According to r2SCAN+rVV10 with HSE06 band edges, CoPt(100) on Sc₂S₃(001) (remark: this method failed a lab check: a barrier's change between two metals on one substrate) has an n-type barrier height of 0.48 eV and a p-type barrier height of 1.45 eV.
At the r2SCAN level, a crystalline HfTaN₂ gate electrode on a-Al₂O₃, interfacial oxygen 4.5 nm⁻² (remark: a learned potential made the glass; this method failed its lab check) shows a Φm,eff of 4.420 eV.